We ran r²SCAN on Bi6AmO12 (bismuth americium oxide) (R-3, #148) and found that its total magnetic moment per atom is 0.16 μ_B/atom. When the Ta-V compound Ta7V6 (R-3m, #166) is calculated with r²SCAN, the bulk modulus K is 208 GPa.